Computed values

Crystal; Space group; Case; experimental value; Method; Theoretical min. direct gap [eV]
ilmenite cadmium metastannate; R-3; -; band gap = 3.07 eV (ilmenite); optB88-vdW; 1.306
gallium(II) sulfide; -; ultrathin sheet, cell parameters taken from GaSe; -; HSE06@PBE; 2.200
lutetium silver selenide (LuAgSe₂); P2₁2₁2₁; uniaxially strained by +1.2% along [100]; -; r2SCAN; 1.607
Hf2TiSiO8; I-4m2; -; -; GW (G0W0 from PBE); 6.138